DFT results

compound  case  functional  remark  result
SiO2 in the amorphous state  reaction Si-O + HF → Si-F + H-O of one molecule with one Si-O bond, one representative site, d(Si–O) = 1.62 Å, ∠Si–O–Si = 128°, attacked Si bound to 4 O, leaving O to 2 Si  r2SCAN on r2SCAN+rVV10 geometries  barely checked against measurements; a learned potential made the glass; probably about 0.2 eV too low, to judge by coupled cluster on molecules  relative TS energy ΔE_TS (w.r.t. the gas-phase reactant and guest-free glass) 1.03 eV; reaction barrier measured from the molecule's most stable state beside the bond 1.26 eV
bare W(110)  reaction [C2H3O2]* + AlMe2(OiPr) → Me* + [C2H3O2]AlMe(OiPr)* (AlMe2(OiPr) = isopropoxodimethylaluminium) at a full inhibitor layer of acetic acid (bound by AcOH → C2H3O2* + ½ H2; 7.4 per nm²), 1.48 nm² cell  rev-vdW-DF2//r2SCAN+rVV10  not checked against measurements; a higher saddle may lie on the way; from a constrained structure, not a true saddle  apparent activation energy relative to the separated reactants 0.78 eV; E_a from the adsorbed state 2.04 eV
β-Si3N4(0001) with 6.0 OH/nm² and 6.0 NH/nm²  reaction O-H* + HfCl4 → O-HfCl3* + HCl at a full inhibitor layer of bis(dimethylamino)dimethylsilane (bound by SiMe2(NMe2)2 + H* → SiC4H12N* + C2H7N; 2.0 per nm²), less one molecule per cell,, cell footprint 1.50 nm²  HSE06-D3(BJ)//r2SCAN+rVV10  not checked against measurements; from a constrained structure, not a true saddle; the slab has a lower form  apparent activation energy relative to the separated reactants -0.34 eV; E_a from the adsorbed state 1.53 eV; TS energy on the inhibited surface relative to that on the uninhibited surface, each at its best site -0.36 eV
OH-terminated amorphous Al2O3 (7.2 OH nm⁻²)  reaction Mo(CO)6 → Mo(CO)5* + CO at a full inhibitor layer of (dimethylamino)trimethylsilane (bound by SiMe3(NMe2) + H* → SiC3H9* + C2H7N; 2.7 per nm²), less one molecule per cell,, cell footprint 1.11 nm²  ωB97M-V//r2SCAN+rVV10  not checked against measurements; one patch of a glass that a learned potential made; the slab has a lower form  apparent activation energy relative to the separated reactants 0.55 eV; E_a from the adsorbed state 1.30 eV; E(adsorbed products) − E(separated reactants) -0.40 eV; reaction energy between isolated reactants and isolated products -0.09 eV